First-principles data

compound; case; theory; remark; result
surface step Ta(CH3)2* + H* ⟶ Ta(CH3)* + CH4* on Al3Ta(110) terminated by Al; -; harmonic transition-state theory on r2SCAN+rVV10//rev-vdW-DF2; the same calculation in rev-vdW-DF2 missed its lab check on barriers; log10 of the reverse rate constant in s⁻¹ at 300 °C, per site at unit coverages 5.6
amorphous SiO2 surface bearing 4.1 OH per square nanometre; etch step (*O)3Si(OH) + HF(g) + NH3(g) → (*O)3SiF + H2O(g) + NH3(g) (HF replacing OH, with NH3 as the proton's relay), starting geometry around one Si atom: Si-O bonds of 1.59, 1.61, 1.64 and 1.65 Å, in a cell of 1.45 nm²; ωB97M-V//r2SCAN+rVV10 with a CCSD(T) cluster correction; "not checked against measurements; one patch of a glass that a learned potential made; one site of one small amorphous model; the surface is metastable, as it has a lower form"; "coadsorption energy of the two molecules before reaction (negative = bound) -1.53 eV; reaction energy from the separated reactants to the separated products -0.35 eV; E(adsorbed products) − E(separated reactants) -1.47 eV; total desorption energy of both gaseous products 1.12 eV"
gaseous [B(NCO)3]2; -; PBE0-D3(BJ); -; "shortest B–N bond distance between the central atom and a ligand 1.418 Å; longest B–N distance from central atom to ligand 1.429 Å; IAO atomic charge at the B center 0.55 e; q_Bader(B), central atom 2.33 e; through-space distance between the two central atoms 6.014 Å"
dissociation of adsorbed AlI2 into adsorbed AlI and I on the Al/Ni-terminated NiAl(110) surface; -; r2SCAN+rVV10//rev-vdW-DF2; this method puts whole depositions too far uphill; reaction energy for separately adsorbed reactants and products -0.24 eV
hydroxylated monoclinic ZrO2(-111), with 4.5 bridging OH per nm²; "reaction O-Zr(NEtMe)3* + H2O → O-Zr(NEtMe)2(OH)* + HNEtMe (co-reactant's ligand exchange; following O-H* + Zr(NEtMe)4 → O-Zr(NEtMe)3* + HNEtMe; the grafted Zr is bonded to two O of the surface), 1.33 nm² cell"; transition-state theory on r2SCAN+rVV10; "this method missed its lab check on barriers; the barrier may be largely the molecule's release from another site"; "log10(rate/s⁻¹) per free site from the gas at 1 Torr, 300 °C 3.5; log10(rate/s⁻¹) per free site from the gas at 1 Torr, 400 °C 3.3; log10 of the rate constant in s⁻¹ from the adsorbed state at 100 °C 0.6; log10 of the rate constant in s⁻¹ from the adsorbed state at 200 °C 3.2; log10 of the rate constant in s⁻¹ from the adsorbed state at 300 °C 4.8; log10 of the rate constant in s⁻¹ from the adsorbed state at 400 °C 6.0"
gas-phase reaction NbF5(AsH3) → NbF5 + AsH3; -; CCSD(T)//PBE0-D3(BJ); not checked against measurements; ΔH_diss(298 K) of the bond 38.7 kJ/mol
gaseous pyridine; "C atom (bonded to H and 2 C; the higher in binding energy of 2 such), molecule in isolation"; r2SCAN on r2SCAN+rVV10 geometries; -; "ground-state partial charge on C from Bader analysis 0.04 e; q_Bader(C) with the core hole (hole charge included) -1.23 e"
dissociation of adsorbed Hf(HN(CH3)2)(NH) into adsorbed Hf(NH) and adsorbed HN(CH3)2 on Hf/N-terminated HfN(100); -; harmonic transition-state theory on r2SCAN+rVV10//rev-vdW-DF2; "the same calculation in rev-vdW-DF2 missed its lab check on barriers; the program warned about an electronic state"; "log10 of the forward rate constant in s⁻¹ at 200 °C 3.5; log10 of the forward rate constant in s⁻¹ at 300 °C 5.1; log10 of the forward rate constant in s⁻¹ at 400 °C 6.2; log10 of the reverse rate constant in s⁻¹ at 300 °C, per site at unit coverages 6.7"